Simulation summary

| formula | space group | case | theory | remark | atomic volume [Å3/atom] |
|---|---|---|---|---|---|
| orthorhombic Cu₂Tl₂STe | Amm2, no. 38 | - | DFT-LDA | - | 24.3 |
| tetragonal Ag₄RuSc₅ | P4/mmm, no. 123 | - | PET-OMat-S (machine-learned potential) | - | 19.5 |
| orthorhombic CuIr₂Zr₃ | Cmmm, no. 65 | -4.5% [001] uniaxial strain | PET-OMAD-S (machine-learned potential) | - | 17.2 |
| orthorhombic Ir₂FeCr | Pmmm, no. 47 | biaxially strained by +3% in the (001) plane | GGA-PBEsol | doubtful | 13.3 |
| trigonal Ti₃S₄SeTe | P3m1, no. 156 | at 2 gigapascals | DFT-LDA | - | 18.3 |
| Pb2AlBiO6 | Fm-3m | - | GGA-PBEsol | - | 12.7 |
| TiNbMo2O6 | R3 | - | r²SCAN | - | 11.1 |
| rhombohedral Cu₃Pt₅ | R3̄m, no. 166 | - | GGA-PBEsol | - | 13.8 |
| cubic AlIr₂Sc | Fm3̄m, no. 225 | - | optB86b-vdW | - | 15.0 |
| orthorhombic PbSiGe₂ | Pmm2, no. 25 | biaxially strained by -1.5% in the (001) plane | r²SCAN | - | 25.7 |
| C16H8F2N2Te2 | P21/c | - | rVV10 | - | 12.1 |
| monoclinic MgNa₄Si₂Se₆ | C2, no. 5 | -3% [100] uniaxial strain | r²SCAN | - | 23.1 |